Nb3AsP2 (P-6m2) by DFT-PBEsol => C33 394.4 GPa, C44 192.7 GPa, direction-averaged Drude plasma frequency 2.138 eV, Drude ħω_p (ab-plane component) 1.877 eV, c-axis Drude plasma frequency 2.581 eV, orientationally averaged ρλ figure of merit 45.19 10⁻¹⁶ Ω m²
CoYBN (P4/nmm) by DFT-PBEsol => C33 375.1 GPa, C44 117.3 GPa, Poisson's ratio (Voigt–Reuss–Hill average) 0.264, longitudinal wave speed c_L in a polycrystal 7.511 km/s, transverse wave speed c_T in a polycrystalline solid 4.255 km/s, Debye temperature from elastic wave velocities 633.5 K
PbLiSb (P4/nmm) by DFT-PBEsol => C33 68.38 GPa, C44 22.28 GPa, Poisson's ratio (Voigt–Reuss–Hill average) 0.228, longitudinal wave speed c_L in a polycrystal 3.243 km/s, transverse wave speed c_T in a polycrystalline solid 1.925 km/s, Debye temperature from elastic wave velocities 217.1 K
Hf3ZrC2S2 (P3m1) by DFT-PBEsol => C33 350.6 GPa, C44 162.2 GPa, Poisson's ratio (Voigt–Reuss–Hill average) 0.214, longitudinal wave speed c_L in a polycrystal 5.995 km/s, transverse wave speed c_T in a polycrystalline solid 3.614 km/s, Debye temperature from elastic wave velocities 486.6 K
TiZrHf₂N₄ (P6̄m2) by DFT-PBEsol => C33 579.9 GPa, C44 116.6 GPa, Poisson's ratio (Voigt–Reuss–Hill average) 0.255, longitudinal wave speed c_L in a polycrystal 6.844 km/s, transverse wave speed c_T in a polycrystalline solid 3.927 km/s, Debye temperature from elastic wave velocities 583.7 K
GaY₂Sb₄ (P4̄m2) by DFT-PBEsol => C33 56.68 GPa, C44 32.60 GPa, Poisson's ratio (Voigt–Reuss–Hill average) 0.293, longitudinal wave speed c_L in a polycrystal 3.799 km/s, transverse wave speed c_T in a polycrystalline solid 2.057 km/s, Debye temperature from elastic wave velocities 230.4 K
SrPbF6 (R-3) by SG4 => C33 21.73 GPa, C44 13.91 GPa, Poisson's ratio (Voigt–Reuss–Hill average) 0.059, longitudinal wave speed c_L in a polycrystal 2.191 km/s, transverse wave speed c_T in a polycrystalline solid 1.500 km/s, Debye temperature from elastic wave velocities 174.3 K
SnTi₂Zr₂Sb (I4mm) by DFT-PBEsol => C33 214.8 GPa, C44 58.55 GPa, Poisson's ratio (Voigt–Reuss–Hill average) 0.302, longitudinal wave speed c_L in a polycrystal 5.257 km/s, transverse wave speed c_T in a polycrystalline solid 2.798 km/s, Debye temperature from elastic wave velocities 342.2 K